Calculated properties

| formula | system | theory | remark | initial-state chemical shift of the O 1s binding energy from its mean in the defect-free film [eV] | initial-state O 1s core-level binding energy shift relative to the same atom in the defect-free structure [eV] |
|---|---|---|---|---|---|
| reduced-density amorphous InGaZnO4 (ρ = 5.24 g cm⁻³) | O atom (bonded to 2 In, 1 Ga and 1 Zn; 2.65 Å from the defect) at interstitial H (charge -1; as H on metal; nearest metals Ga at 1.6 Å, Ga at 2.5 Å, In at 2.7 Å, Ga at 3.2 Å and Ga at 3.8 Å) | DFT-r2SCAN | not checked against measurements; a learned potential made the glass; usually not the lowest form at this charge; without the cell's charged background, about 0.2 eV higher per unit of positive charge; with the core hole its sign may differ | 0.12 | -0.36 |